Simulation summary

r²SCAN+rVV10 with HSE06 band edges run on BiSbTe₃ (space group P2/m, no. 10), In-on-Sb substitution, an ordered alloy (remark: a further charge may be stable; this method missed its lab check) finished: only stable charge = 0.00 e